Within r2SCAN meta-GGA, TiMn4Pt15 (#123) is found to have a DOS at the Fermi level (SOC included) of 0.74 per eV per atom and a binding energy per atom relative to free atoms (SOC included) of 5.32 eV atom⁻¹.
Within r2SCAN meta-GGA, HfZnGa (#74) is found to have a DOS at the Fermi level (SOC included) of 0.48 per eV per atom.